{"formula": "monoclinic HfO2", "sg": "P21/c", "case": "C on O's site next to Si on Hf's site, on the O site with 4 Hf neighbours at a mean 2.20 Å, net spin 0 μB at charge 0 and 1 μB at charge -1", "xc": "DD-r2SCAN", "remark": "it has rearranged away from the named sites; one charge is never the lowest (negative U); a lower electronic state was found; such values missed their lab check", "vertical emission energy if radiative (electron capture at charge 0) [eV]": 0.09, "vertical photoionization energy (electron release from charge -1) [eV]": 5.02}
{"formula": "Ti", "sg": "P6₃/mmc", "case": "freestanding 5.1-nm-thick (0001)-oriented thin film, 22-atomic-layer-thick film", "xc": "PBEsol on rescaled r2SCAN geometries", "remark": "functionals differ widely on its moments", "largest atomic magnetic moment [μB]": 0.11, "lowest atomic magnetic moment (negative if opposed to the largest) [μB]": -0.11, "net sum of the atomic magnetic moments (per 22-atom cell) [μB]": 0.00}
{"formula": "amorphous Ga₂O₃", "case": "O atom (bonded to 3 Ga; 2.65 Å from the defect) at interstitial H (charge -1; as H on metal; nearest metals Ga at 1.6 Å, Ga at 2.5 Å, Ga at 3.0 Å, Ga at 3.2 Å and Ga at 3.3 Å)", "xc": "LAK on r2SCAN geometries", "remark": "such values missed their lab check; a learned potential made the glass; usually not the lowest form at this charge; includes a lasting rearrangement of the glass", "quadrupole coupling C_Q of ¹⁷O [MHz]": 4.74}
{"formula": "single Sn adatom at a close-packed step of Rh(100)", "xc": "r2SCAN+rVV10", "remark": "this method missed its lab check on barriers; the program warned about an electronic state; the slab's magnetism may be an artefact", "hopping barrier on the upper terrace [eV]": 0.757, "hopping barrier along the step's foot [eV]": 0.536, "barrier for descending the step by a hop, from its upper edge [eV]": 1.129, "Ehrlich-Schwoebel barrier by a hop (descent saddle less terrace saddle) [eV]": 0.469, "barrier for descending the step by exchange, from its upper edge [eV]": 1.310, "Ehrlich-Schwoebel barrier by exchange (descent saddle less terrace saddle) [eV]": 0.649}
{"formula": "GaP", "sg": "F-43m", "case": "interstitial Ni at the Ga core of the 30° Shockley partial, Burgers vector 1/6⟨112⟩, line along ⟨110⟩, glide plane (111), core structure: glide set, with its core atoms paired along the line, one defect per 15.4 Å of line", "xc": "r2SCAN meta-GGA", "remark": "not checked against measurements", "transition level above the bulk valence band (+2/0, at the core) [eV]": 0.49, "transition level above the bulk valence band (+1/0, in the bulk) [eV]": 0.22}
{"formula": "amorphous gallium zinc oxide with an atomic Ga:Zn ratio of 1:1", "case": "O atom (bonded to 3 Ga; 2.68 Å from the defect) at interstitial H (charge +1; as a hydroxyl; nearest metals Ga at 2.4 Å, Zn at 2.4 Å, Ga at 2.7 Å, Ga at 2.7 Å and Zn at 2.9 Å)", "xc": "r2SCAN meta-GGA", "remark": "such values missed their lab check; a learned potential made the glass; includes a lasting rearrangement of the glass", "quadrupole coupling C_Q of ¹⁷O [MHz]": 4.06, "field-gradient asymmetry η": 0.66}
{"formula": "α-Al2O3", "sg": "R-3c", "case": "vanadium (V, which isn't a vacancy) on Al's site, net spin 0 μB at charge +2 and 1 μB at charge +1", "xc": "HISS", "remark": "this method missed its lab check", "transition level above valence band (+2/+1) [eV]": 1.42, "transition level below conduction band (+2/+1) [eV]": 8.03}
{"formula": "amorphous indium gallium oxide with an atomic In:Ga ratio of 2:1", "case": "In atom (bonded to 6 O; 3.15 Å from the defect) at an O vacancy holding one H (charge -1; as H on metal; the missing O was bonded to 2 In and 1 Ga; nearest metals Ga at 1.5 Å, In at 2.0 Å, In at 2.6 Å, In at 3.2 Å and Ga at 3.2 Å)", "xc": "LAK on r2SCAN geometries", "remark": "such values missed their lab check, which had only other elements; a learned potential made the glass; it may ionize in a larger cell; metals trap two of the electrons, and in HSE06 such forms are almost never as stable as charge +1", "quadrupole coupling C_Q of ¹¹⁵In [MHz]": 261}
{"formula": "a-La₂Si₂O₇", "case": "reaction Si-O + HCl → Si-Cl + H-O of one molecule with one Si-O bond, at one 1.6 Å bond between the attacked Si (bonded to 4 O) and the leaving O (bonded to 1 Si and 2 La, at 95° and 116° to the bond), selected for its low transition state", "xc": "r2SCAN+rVV10", "remark": "a learned potential made the glass; other bonds change too; the molecule falls apart with no barrier; the attacked bond doesn't fully break", "zero-point correction to the reaction energy (from the free gas and the empty glass) [eV]": 0.18}
{"formula": "Al₂O₃/In₀.₅Ga₀.₅As(001) stack (As-terminated substrate)", "case": "added O atom (bonded to 1 H at 0.96 Å and 2 Al at 1.84 to 2.05 Å; 0.7 Å into the amorphous Al2O3 from the interface) at an As dangling bond (backed by one Al, one Ga and one In) with added OH (charge -1; spin moment 1 μB; 0.1 Å into the In0.5Ga0.5As from the interface) in a stack", "xc": "HSE06 hybrid DFT", "remark": "one small model of the interface; the alloy is an ordered stand-in; the passivant doesn't stay bonded at the defect; the defect has rebonded away from its first site", "intrinsic-atomic-orbital (IAO) charge of O (ground state) [e]": -0.78}
{"formula": "elementary step cyclo[CCHCHCHCHCH]* → cyclo[CCCHCHCHCH]* + H* on the Si/Ti-terminated Ti₅Si₃(0001) surface", "xc": "r2SCAN+rVV10//rev-vdW-DF2", "remark": "the same calculation in rev-vdW-DF2 missed its lab check; run without spin, with rev-vdW-DF2's change with spin added; the program warned about an electronic state", "activation barrier from the adsorbed reactant [eV]": 0.62}
{"formula": "aqueous conversion of [MoO(H3SiO4)(OH)2(H2O)2] (distorted octahedral, doublet, ligand bound by 1 O, protonated at O ×3) to [MoO(H3SiO4)(OH)2(H2O)] (trigonal bipyramidal, doublet, ligand bound by 1 O, protonated at O ×3)", "case": "balanced by liquid water; ligand, in any protonation state: silicate", "xc": "LC-ωPBE-D3(BJ)/SMD//B3LYP-D4 with no outer waters", "remark": "not checked against measurements", "standard Gibbs energy change at 25 °C [kJ/mol]": -9.9}
{"formula": "NbOI₂-type NbOFCl monolayer with Cl-bridged metal dimers (Cl and F alternating on the bridges)", "case": "lowest form kept from a search in a 2×1 cell, on the polar form's lattice, space group P2/m", "xc": "r2SCAN+rVV10", "remark": "not checked against measurements; only roughly relaxed, and may have returned to the polar or another known form", "energy relative to the polar form [meV per 8-atom cell]": -5, "magnitude of the electrostatic potential step across it [V]": 0.00, "thickness between its outer atomic planes [Å]": 3.90}
{"formula": "Ba-doped, O-deficient tetragonal HfO₂ (P42/nmc) with Ba on 6.25% of cation sites and compensating vacancies on 3.12% of O sites", "case": "Hf₃₀Ba₂O₆₂ SQS supercell, one configuration, matched to the polar phase's (111) plane at +2% biaxial strain, own lowest-energy orientation", "xc": "r2SCAN+rVV10", "remark": "the tetragonal cell is distorted, and is tetragonal only on average", "effective coordination number of Ba": 7.3, "mean bond length of Ba [Å]": 2.626, "effective coordination number of Hf": 6.4, "mean bond length of Hf [Å]": 2.132, "effective coordination number of O": 3.2, "mean bond length of O [Å]": 2.138}
{"formula": "cubic zinc blende Al₀.₆₇Sc₀.₃₃N with P replacing 4.17% of the anions", "case": "zero pressure, one Al₃₂Sc₁₆P₂N₄₆ SQS", "xc": "r2SCAN+rVV10", "remark": "not checked against measurements", "energy relative to the wurtzite phase [meV per formula unit]": 103.2}
{"formula": "the gas-phase dissociative electron attachment e⁻ + MnCp(CO)(PF3) → MnCp(PF3)⁻ + CO", "xc": "B2GP-PLYP-D3(BJ)//ωB97X-D3(BJ)", "remark": "not checked against measurements; a ground state's spin is unsure; spin-contaminated", "thermochemical threshold energy at 0 K [eV]": 0.96}